Calculated properties

[r2SCAN+rVV10] Ge2TaSe4 in Pbam: cell volume per atom = 25.2 Å^3/atom
[r2SCAN+rVV10] NaLiSrS₂ in P3m1: G-modulus = 24 GPa, elastic modulus = 61 GPa